DFT results

crystal; system; functional; remark; result
free-standing (010) slab of nonpolar orthorhombic (Pbcn) Hf0.5Zr0.5O2 with 6 cation layers; indexed using lattice parameters 4.9, 5.7 and 5.2 Å, alternating planes of hafnium and zirconium, uptake of 2 H2O per 26 Å² cell on each face; r2SCAN+rVV10; "not checked against measurements; it may have no barrier to the lower form; sensitive to the arrangement of H; only metastable"; "d_1,2 (cation layers numbered from the higher-E_vac surface) 2.888 angstrom; d_2,3 (cation layers numbered from the higher-E_vac surface) 2.864 angstrom; d_3,4 (cation layers numbered from the higher-E_vac surface) 2.857 angstrom; d_4,5 (cation layers numbered from the higher-E_vac surface) 2.860 angstrom; d_5,6 (cation layers numbered from the higher-E_vac surface) 2.880 angstrom"
freestanding polar orthorhombic (Pmn2_1) HfO2 (110) slab with 5 cation layers; indexing cell 3.4 × 5.1 × 3.8 Å, biaxial strain: -1.5%, adsorbates: none; r2SCAN+rVV10; not checked against measurements; "separation of cation layers 1 and 2 (layer 1 outermost, mean of the two faces) 2.852 angstrom; separation of cation layers 2 and 3 (layer 1 outermost, mean of the two faces) 2.890 angstrom"
T-phase (P42/nmc) ZrO2 (100) film with 8 layers of metal ions and vacuum on both sides; indexed with a = 3.6 Å, b = 3.6 Å, c = 5.2 Å, coverage of 3 NH3 per 37 Å² on each surface; r2SCAN+rVV10; not checked against measurements; "separation of cation layers 1 and 2 (layer 1 outermost, mean of the two faces) 1.526 angstrom; separation of cation layers 2 and 3 (layer 1 outermost, mean of the two faces) 1.994 angstrom; separation of cation layers 3 and 4 (layer 1 outermost, mean of the two faces) 1.685 angstrom; separation of cation layers 4 and 5 (layer 1 outermost, mean of the two faces) 1.901 angstrom"